First-principles data

We ran ωB97M-V//ωB97X-D3(BJ) on the gas-phase silylation Ga(C2H5)3 + Si2H6 → Ga(C2H5)2(SiH3) + SiH3CH2CH3 (remark: not checked against measurements) and found that its activation enthalpy ΔH‡ at 298 K for the singlet pathway from isolated reactants is 125.0 kJ/mol.
When the gas-phase reaction SnH3(NEtMe) → SnH3(NHMe) + C2H4 is calculated with PBE0-D3(BJ) (remark: not checked against measurements), the ΔH^‡(298 K), single step is 250.0 kJ/mol and the ΔS‡ (298 K, 1 bar), one step is 0 J/(mol K).
When the gas-phase reaction MoCl4(PMe3)2 + SiH4 → MoHCl3(PMe3)2 + SiH3Cl is calculated with ωB97M(2)//PBE0-D3(BJ) (remark: not checked against measurements; oxidative addition wasn't searched), the apparent enthalpy barrier of the single step at 298 K, relative to infinitely separated reactants is 145.2 kJ/mol.
When the gas-phase reaction InEt2(hmds) + H2O → InEt(hmds)(OH) + C2H6 (hmds: bis(trimethylsilyl)amido) is calculated with ωB97M(2)//PBE0-D3(BJ) (remark: not checked against measurements; the barrier from the reactants' complex may be much higher), the apparent enthalpy barrier of the single step at 298 K, relative to infinitely separated reactants is 54.4 kJ/mol.
When the gas-phase oxidative addition WCp2 + SiH2Cl2 → WH(SiHCl2)Cp2 is calculated with ωB97M-V//ωB97X-D3(BJ) (remark: this method missed its lab check on activation energies; spin-contaminated; strong spin-orbit coupling is left out), the activation enthalpy ΔH‡ at 298 K for the singlet pathway from isolated reactants is 16.5 kJ/mol.
We ran PW6B95-D3(BJ)//ωB97X-D3(BJ) on the gas-phase reaction CoCp(CO)2 + SiH(NH2)3 → CoH(CO)2 + Si(NH2)3(cyclo[CHCHCHCHCH]) (second reactant: a molecular model of a hydride on nitride; surface modeled: silicon nitride) (remark: not checked against measurements; the saddle lies below the separated products; another of the model's groups binds in the highest saddle, which may lie too low) and found that its transition-state enthalpy relative to the separated reactants at 298 K for the triplet pathway is 116.8 kJ/mol.
When the gas-phase reaction H2O + Si(NH2)4 → NH3 + Si(OH)(NH2)3 (second reactant: a molecular model of an amino group; surface modeled: silicon nitride) is calculated with ωB97M-V//ωB97X-D3(BJ) (remark: not checked against measurements), the activation enthalpy ΔH‡ at 298 K for the singlet pathway from isolated reactants is 71.2 kJ/mol.
When the gas-phase reaction InCp3 + H2O → InCp2(OH) + CpH is calculated with PBE0-D3(BJ) (remark: not checked against measurements; the saddle lies below the separated products; the barrier from the reactants' complex may be much higher), the apparent enthalpy barrier of the single step at 298 K, relative to infinitely separated reactants is 11.5 kJ/mol and the entropy of activation at 298 K and 1 bar (elementary step, from separated reactants) is -182 J/(mol K).
When the gas-phase reaction Hf(MeCp)2(CH3)2 + SiH3NHSiH3 → Hf(N(SiH3)2)(MeCp)2(CH3) + CH4 (second reactant: a molecular model of an imide bridge; surface modeled: silicon nitride) is calculated with PBE0-D3(BJ)//ωB97X-D3(BJ) (remark: not checked against measurements), the activation enthalpy ΔH‡ at 298 K for the singlet pathway from isolated reactants is 46.1 kJ/mol.
We ran CCSD(T)//PBE0-D3(BJ) on the gas-phase reaction CH3CH(CH3)NCHCH3 → CH3CHCH2 + CH3CHNH (remark: the same calculation in ωB97M-V missed its lab check on main-group barriers) and found that its ΔH‡_298 (single step) is 277.9 kJ/mol.
We ran ωB97M-V//PBE0-D3(BJ) on the gas-phase reaction Zr(OEt)4 → Zr(OH)(OEt)3 + C2H4 (remark: not checked against measurements) and found that its ΔH^‡(298 K), single step is 276.9 kJ/mol, its one-step activation free energy at 298 K and 1 bar is 271 kJ/mol, its one-step activation free energy at 500 K and 1 bar is 266 kJ/mol and its one-step activation free energy at 700 K and 1 bar is 261 kJ/mol.
We ran ωB97M-V//ωB97X-D3(BJ) on the gas-phase reaction Hf(CH3O)3Cp + cyclo[CH2SiH2CH2SiH2] → Hf(CH2SiH2CH2SiH2OCH3)(CH3O)2Cp (second reactant: a molecular model of a carbosilane ring of two Si; surface modeled: a low-k organosilicate) (remark: not checked against measurements) and found that its activation enthalpy ΔH‡ at 298 K for the singlet pathway from isolated reactants is 37.8 kJ/mol.
We ran ωB97M-V//PBE0-D3(BJ) on the gas-phase reaction Sn(OMe)4 + HF → SnF(OMe)3 + MeOH (remark: not checked against measurements; the saddle lies below the separated products; the reactants first form a complex; the barrier from the reactants' complex may be much higher) and found that its apparent enthalpy barrier of the single step at 298 K, relative to infinitely separated reactants is -38.5 kJ/mol, its apparent Gibbs free energy barrier of the single step at 298 K and 1 bar, relative to infinitely separated reactants is 6 kJ/mol, its apparent Gibbs free energy barrier of the single step at 500 K and 1 bar, relative to infinitely separated reactants is 35 kJ/mol and its apparent Gibbs free energy barrier of the single step at 700 K and 1 bar, relative to infinitely separated reactants is 64 kJ/mol.
We ran PW6B95-D3(BJ)//ωB97X-D3(BJ) on the protonolysis channel of the gas-phase WCl₆ + HN(CH₃)₂ reaction leading to W(N(CH₃)₂)Cl₅ + HCl (remark: the same calculation in ωB97M-V missed its lab check on activation energies) and found that its activation enthalpy ΔH‡ at 298 K for the singlet pathway from isolated reactants is 71.3 kJ/mol.
We ran PBE0-D3(BJ)//ωB97X-D3(BJ) on the gas-phase reaction H2O + SiF(OSiH3)3 → HF + Si(OH)(OSiH3)3 (second reactant: a molecular model of a fluoride; surface modeled: silica) (remark: not checked against measurements) and found that its activation enthalpy ΔH‡ at 298 K for the singlet pathway from isolated reactants is 99.6 kJ/mol.
When the gas-phase reaction Sn(NMe2)4 + HF → SnF(NMe2)3 + HNMe2 is calculated with ωB97M(2)//PBE0-D3(BJ) (remark: not checked against measurements; the reactants first form a complex; the barrier from the reactants' complex may be much higher), the apparent enthalpy barrier of the single step at 298 K, relative to infinitely separated reactants is -52.7 kJ/mol.
When the gas-phase reaction Bi(OiPr)3 + NH3 → Bi(NH2)(OiPr)2 + iPrOH is calculated with ωB97M-V//PBE0-D3(BJ) (remark: not checked against measurements; the barrier from the reactants' complex may be much higher), the apparent enthalpy barrier of the single step at 298 K, relative to infinitely separated reactants is 47.9 kJ/mol, the apparent Gibbs free energy barrier of the single step at 298 K and 1 bar, relative to infinitely separated reactants is 89 kJ/mol, the apparent Gibbs free energy barrier of the single step at 500 K and 1 bar, relative to infinitely separated reactants is 119 kJ/mol and the apparent Gibbs free energy barrier of the single step at 700 K and 1 bar, relative to infinitely separated reactants is 148 kJ/mol.
When the gas-phase reaction Al(OtBu)3 + H2S → Al(OtBu)2(SH) + tBuOH is calculated with ωB97M(2)//PBE0-D3(BJ) (remark: not checked against measurements; the saddle lies below the separated products; the reactants first form a complex; the barrier from the reactants' complex may be much higher), the apparent enthalpy barrier of the single step at 298 K, relative to infinitely separated reactants is -21.1 kJ/mol.
When the gas-phase reaction Cu(NEtMe) → CuH + MeN=CHMe is calculated with PBE0-D3(BJ) (remark: not checked against measurements), the ΔH^‡(298 K), single step is 135.2 kJ/mol and the ΔS‡ (298 K, 1 bar), one step is -3 J/(mol K).
When the gas-phase reaction SiH3(NsBu2) → SiH2 + HNsBu2 is calculated with r²SCAN-D4//PBE0-D3(BJ) (remark: not checked against measurements; the saddle lies below the separated products), the ΔH^‡(298 K), single step is 253.2 kJ/mol.
When the gas-phase protolysis Rh(C2H4)2(acac) + HCOOH → Rh(C2H4)2(HCOO) + Hacac (Hacac: acetylacetone (enol), acac: acetylacetonate) is calculated with r²SCAN-D4//ωB97X-D3(BJ) (remark: the same calculation in ωB97M-V missed its lab check on activation energies; the saddle lies below the separated products), the activation enthalpy ΔH‡ at 298 K for the singlet pathway from isolated reactants is -16.9 kJ/mol.
When the gas-phase reaction GaMe2(NMe2) → GaHMe2 + MeN=CH2 is calculated with PBE0-D3(BJ) (remark: not checked against measurements), the ΔH^‡(298 K), single step is 161.5 kJ/mol and the ΔS‡ (298 K, 1 bar), one step is -1 J/(mol K).
We ran ωB97M-V//PBE0-D3(BJ) on the gas-phase reaction Hf(NHtBu)4 → Hf(NH2)(NHtBu)3 + Me2C=CH2 (remark: not checked against measurements) and found that its ΔH^‡(298 K), single step is 291.6 kJ/mol, its one-step activation free energy at 298 K and 1 bar is 291 kJ/mol, its one-step activation free energy at 500 K and 1 bar is 290 kJ/mol and its one-step activation free energy at 700 K and 1 bar is 289 kJ/mol.
When gas-phase CH₃OH activation by Co(CO)₂(NO) through oxidative addition to yield CoH(CH₃O)(CO)₂(NO) is calculated with PBE0-D3(BJ)//ωB97X-D3(BJ) (remark: the same calculation in ωB97M-V missed its lab check on activation energies; spin-contaminated), the activation enthalpy ΔH‡ at 298 K for the singlet pathway from isolated reactants is 135.7 kJ/mol.